Calculated properties

r²SCAN+rVV10 shifted to the HSE06 gap gives Mg2SeBr2 in P-3m1, no. 164 an ordinary index no at 589 nm (E ⊥ c) of 2.12 and a refractive index along the c axis at 589 nm of 2.07. r²SCAN+rVV10 shifted to the HSE06 gap predicts that C14H9Cl2NO in P21 has a refractive index for 589 nm light polarised at an angle of 30° to the a-axis of 1.78, a RI at 589 nm (along b) of 1.85 and a n(589 nm) at 45° from c of 1.96. r²SCAN+rVV10 shifted to the HSE06 gap gives P4N3Cl11 in R3, no. 146 an ordinary index no at 589 nm (E ⊥ c) of 1.80 and a refractive index along the c axis at 589 nm of 1.83. r²SCAN shifted to the HSE06 gap predicts that Sc2MnRb2S6 in C2/m, no. 12 has an index of refraction at 589 nm almost perpendicular to the ab-plane of 2.48, a RI at 589 nm (along b) of 2.82 and a refractive index for 589 nm light polarised at an angle of 9° to the a-axis of 2.93.